Simulation summary

alpha-TiPt by HSE06 -> DOS near EF (about ±0.2 eV) 0.647 states/eV per atom, average band velocity magnitude at EF 4.382 10⁵ m/s
tetragonal CsCdBi [P4/nmm] by r2SCAN+SOC -> DOS near EF (about ±0.2 eV) 0.122 states/eV per atom
LaMn2Ga2 [I4/mmm] by LDA (remark: not the ground state) -> DOS near EF (about ±0.2 eV) 0.926 states/eV per atom, spin polarization ratio near the Fermi energy -14.02 %, highest spin magnetic moment among all atomic sites 3.811 Bohr magnetons
trigonal Sc2HfAu2 [P-3m1] by LDA -> DOS near EF (about ±0.2 eV) 1.075 states/eV per atom
trigonal Hf2TiS2Se4 [P3m1], -4.5% (0001) biaxial strain by MGGAC -> DOS near EF (about ±0.2 eV) 0.112 states/eV per atom
trigonal Mg6IrRh2 [P-3m1] by BEEF-vdW -> DOS near EF (about ±0.2 eV) 0.333 states/eV per atom
tetragonal MgScZr [I4mm] by r²SCAN -> DOS near EF (about ±0.2 eV) 0.783 states/eV per atom, average band velocity magnitude at EF 2.668 10⁵ m/s, direction-averaged Drude plasma frequency 2.761 eV, bare in-plane plasma frequency ωp,ab 3.092 eV, Drude plasma energy ħω_p along the c axis 1.936 eV, ρ × λ (directional average) 21.84 10⁻¹⁶ Ω m²
trigonal Cd2B [P-3m1] by HSE06 -> DOS near EF (about ±0.2 eV) 0.203 states/eV per atom
tetragonal SrPdRhGe2 [I-4m2] by HSE06 -> DOS near EF (about ±0.2 eV) 0.479 states/eV per atom, elastic modulus C11 142.5 GPa, elastic modulus C12 37.02 GPa, elastic modulus C13 65.75 GPa, elastic modulus C33 112.1 GPa, elastic modulus C44 53.39 GPa
trigonal B4N2PAs [P3m1], shear strain of +1.5% between the [11-20] and [0001] directions by PBEsol -> DOS near EF (about ±0.2 eV) 0.086 states/eV per atom, elastic strain energy 0.928 meV per atom, shearing stress 2.171 GPa
trigonal ReMoSSe3 [P3m1] by r2SCAN+D3(BJ) -> DOS near EF (about ±0.2 eV) 0.574 states/eV per atom
trigonal WHfS3Se [P3m1] by LDA -> DOS near EF (about ±0.2 eV) 0.253 states/eV per atom